- scandium sesquioxide (100) [C2/m], 11.3 Å film: PBEsol γ_surf 1.02 J m⁻²